First-principles data

compound & space group & functional & result \\
\hline
Ga$_{8}$Zn$_{2}$Au & C2/m, #12 & DFT (r2SCAN) & mass density 7.20 g/cm3 \\
CaTlGeBr$_{5}$ & C2/c, #15 & r2SCAN+rVV10 & nearest-neighbour Ge–Br distance 2.55 angstrom; nearest-neighbour Ca–Br distance 2.85 angstrom; nearest-neighbour Tl–Br distance 3.22 angstrom \\
C$_{10}$H$_{16}$Br$_{2}$N$_{2}$O$_{2}$S & P$\bar{1}$, #2 & r2SCAN+rVV10 & m$_{e}$* 28.00 m_0 \\
RhZn5 & Immm & DFT (r2SCAN) & main component V$_{zz}$ of the EFG tensor at Rh 2.80 ×10²¹ V/m²; η$_{Q}$(Rh) 0.06 \\
Rb$_{2}$Cs$_{2}$Sb$_{2}$O$_{5}$ & Cm, #8 & r2SCAN+rVV10 & conduction-band effective mass at 5° from [101] 1.4 m_0; electron effective mass along b 1.4 m_0; conduction-band effective mass at 20° from [10$\bar{1}$] 2.3 m_0 \\
Ca3Rh2Au & P4/mmm & DFT (r2SCAN) & ratio of absorption cross-section to particle volume for a small sphere suspended in water at wavelengths of 400 to 700 nm 31 μm²/μm³; ratio of absorption cross-section to particle volume for a small sphere suspended in water at wavelengths of 700 to 1350 nm 5.4 μm²/μm³ \\
RbNa2ScBr6 & R3 & r2SCAN+rVV10 & magnitude of e²qQ/h at the Sc site 2.01 MHz; highest zero-field quadrupole resonance frequency of the Sc nuclei 0.431 MHz \\
BiGa$_{2}$La & P4/mmm, #123 & r2SCAN+rVV10 & ε$_{2}$ at 0.5 eV excluding the intraband (Drude) term 130; ε$_{2}$ at 0.75 eV excluding the intraband (Drude) term 85; ε$_{2}$ at 1 eV excluding the intraband (Drude) term 54; ε$_{2}$ at 1.25 eV excluding the intraband (Drude) term 41; ε$_{2}$ at 1.5 eV excluding the intraband (Drude) term 34; ε$_{2}$ at 2 eV excluding the intraband (Drude) term 20 \\
BaCoV2O8 & P-3 & r2SCAN+U & magnitude of e²qQ/h at the Co site 144 MHz; highest zero-field quadrupole resonance frequency of the Co nuclei 30.9 MHz; main component V$_{zz}$ of the EFG tensor at V 2.08 ×10²¹ V/m²; η$_{Q}$(V) 0.00; magnitude of e²qQ/h at the V site 2.62 MHz; highest zero-field quadrupole resonance frequency of the V nuclei 0.562 MHz \\
Co4Ga3Ge & P4/mmm & DFT (r2SCAN) & nearest-neighbour Co–Ge distance 2.46 angstrom; nearest-neighbour Co–Ga distance 2.47 angstrom \\
BaV(PO4)2 & C2/m & r2SCAN+U & C11 103 GPa; C12 54.2 GPa; C13 23.5 GPa; C22 209 GPa; C23 56.8 GPa; C33 119 GPa \\
SnAg$_{3}$Sr$_{2}$ & Pmc2$_{1}$, #26 & DFT (r2SCAN) & C11 98.6 GPa; C12 39.7 GPa; C13 20.0 GPa; C22 72.0 GPa; C23 30.1 GPa; C33 63.2 GPa \\
AuCu$_{2}$SiSe$_{4}$ & I$\bar{4}$2m, #121 & DFT (r2SCAN) & bulk modulus B 73 GPa \\
GdKGe$_{2}$O$_{6}$ & C2/c, #15 & DFT (r2SCAN) & electron effective mass at 5° from the c axis 0.40 m_0; electron mass in a direction 5° away from the perpendicular to the b–c plane 0.52 m_0; electron effective mass along b 0.58 m_0 \\
Ga$_{3}$Na$_{4}$Si$_{3}$O$_{12}$Br & P$\bar{4}$3n, #218 & DFT (r2SCAN) & heat of formation -2.48 eV per atom \\
Mg7Ag2Au2 & Imm2 & DFT (r2SCAN) & ratio of absorption cross-section to particle volume for a small sphere suspended in water at wavelengths of 400 to 700 nm 15 μm²/μm³; ratio of absorption cross-section to particle volume for a small sphere suspended in water at wavelengths of 700 to 1350 nm 2.8 μm²/μm³ \\
SnBi$_{2}$S$_{4}$ & C2/m, #12 & r2SCAN+rVV10 & electron DOS effective mass 0.55 m_0; N$_{c}$ at room temperature 1e+19 cm^-3; energy separation to the next conduction band 0.97 eV; hole effective mass 0.36 m_0; hole density-of-states effective mass 1.0 m_0; valence-band effective DOS at room temperature 2.6e+19 cm^-3 \\
Cu$_{2}$Ni$_{4}$Mo & Cmmm, #65 & DFT (r2SCAN) & ratio of absorption cross-section to particle volume for a small sphere suspended in water at wavelengths of 400 to 700 nm 12 μm²/μm³; ratio of absorption cross-section to particle volume for a small sphere suspended in water at wavelengths of 700 to 1350 nm 3.4 μm²/μm³ \\
HfYbP$_{2}$ & R$\bar{3}$m, #166 & DFT (r2SCAN) & nearest-neighbour Hf–P distance 2.64 angstrom; nearest-neighbour Yb–P distance 2.77 angstrom \\
HgFr$_{2}$F$_{6}$ & Fm$\bar{3}$m, #225 & hybrid DFT (HSE06) & calculated band gap E$_{g}$ 2.59 eV \\
Al$_{2}$Pd$_{2}$MgSc & P$\bar{3}$m1, #164 & DFT (r2SCAN) & main component V$_{zz}$ of the EFG tensor at Al 3.70 ×10²¹ V/m²; η$_{Q}$(Al) 0.00; magnitude of e²qQ/h at the Al site 13.1 MHz; highest zero-field quadrupole resonance frequency of the Al nuclei 3.94 MHz \\
YPd6Cu6 & Immm & DFT (r2SCAN) & Re(ε) at 633 nm -5.4; Im(ε) at 633 nm 19 \\
NaCl-type thorium monosulfide & - & DFT (r2SCAN) & mean atoms-in-molecules (AIM) basin volume for Th 22.9 Å3; mean atoms-in-molecules (AIM) basin volume for S 23.9 Å3 \\
SnNiCoTi & F$\bar{4}$3m, #216 & DFT (r2SCAN) & C11 216 GPa; C12 135 GPa; C44 100 GPa \\